{"formula": "monoclinic YInCl4", "sg": "C2/c", "xc": "r2SCAN+rVV10", "D_calc [g cm⁻³]": 3.30, "energy relative to competing phases [meV atom⁻¹]": 25, "cohesive energy (E_coh) [eV atom⁻¹]": 4.17}
{"formula": "L21 Mn2CrAl", "xc": "BEEF-vdW", "D_calc [g cm⁻³]": 6.61, "N(EF) [per eV per atom]": 0.75}
{"formula": "Rb3Y4Sb3S12", "sg": "P-1", "xc": "r2SCAN+rVV10", "D_calc [g cm⁻³]": 3.78, "energy relative to competing phases [meV atom⁻¹]": 79, "cohesive energy (E_coh) [eV atom⁻¹]": 4.46}
{"formula": "V2O(PO4)", "sg": "P-1", "xc": "r2SCAN meta-GGA", "D_calc [g cm⁻³]": 4.36, "energy relative to competing phases [meV atom⁻¹]": 87, "cohesive energy (E_coh) [eV atom⁻¹]": 5.82, "N(EF) [per eV per atom]": 0.28}
{"formula": "Mn5As2Se2", "sg": "P-4m2", "xc": "r2SCAN meta-GGA", "D_calc [g cm⁻³]": 4.78, "cohesive energy (E_coh) [eV atom⁻¹]": 3.62}
{"formula": "monoclinic tantalum oxydichloride", "sg": "C2/m", "xc": "r2SCAN meta-GGA", "D_calc [g cm⁻³]": 5.27, "energy relative to competing phases [meV atom⁻¹]": 3, "cohesive energy (E_coh) [eV atom⁻¹]": 5.46}
{"formula": "triclinic NdCuW2O8", "sg": "P-1", "xc": "r2SCAN meta-GGA", "D_calc [g cm⁻³]": 7.17, "energy relative to competing phases [meV atom⁻¹]": 32}
{"formula": "tetragonal KFeAs", "sg": "P4/nmm", "xc": "r2SCAN meta-GGA", "D_calc [g cm⁻³]": 4.08, "energy relative to competing phases [meV atom⁻¹]": 17, "cohesive energy (E_coh) [eV atom⁻¹]": 3.17}